{"compound": "Bi2ClF5", "space_group": "Immm", "method": "PET-MAD corrected by r2SCAN, by classical dynamics", "remark": "an upper limit", "log₁₀ F tracer diffusivity (or upper bound) in the defect-free crystal at 800 K from MD with a DFT-corrected potential [cm²/s]": -7.25, "log F-ion conductivity (or upper bound) of the defect-free crystal at 800 K [log₁₀ of S/cm]": -2.32}
{"compound": "Pb2LaF7", "space_group": "Imm2", "system": "element: F, temperature: 800, vacancies: 0", "method": "PET-MAD corrected by r2SCAN, by classical dynamics", "log₁₀ F tracer diffusivity (or upper bound) in the defect-free crystal at 800 K from MD with a DFT-corrected potential [cm²/s]": -5.17, "log F-ion conductivity (or upper bound) of the defect-free crystal at 800 K [log₁₀ of S/cm]": 0.11, "activation energy for F diffusion in the perfect crystal from MD with a DFT-corrected potential [eV]": 0.34}
{"compound": "KSrBiF6", "space_group": "Cmcm", "system": "element: F, temperature: 800, vacancies: 0", "method": "PET-MAD corrected by r2SCAN, by classical dynamics", "log₁₀ F tracer diffusivity (or upper bound) in the defect-free crystal at 800 K from MD with a DFT-corrected potential [cm²/s]": -5.24, "log F-ion conductivity (or upper bound) of the defect-free crystal at 800 K [log₁₀ of S/cm]": -0.14, "activation energy for F diffusion in the perfect crystal from MD with a DFT-corrected potential [eV]": 0.34}
{"compound": "Rb3PdF5", "space_group": "P4/mbm", "method": "PET-MAD corrected by r2SCAN, by classical dynamics", "remark": "an upper limit", "log₁₀ F tracer diffusivity (or upper bound) in the defect-free crystal at 800 K from MD with a DFT-corrected potential [cm²/s]": -8.48, "log F-ion conductivity (or upper bound) of the defect-free crystal at 800 K [log₁₀ of S/cm]": -3.71}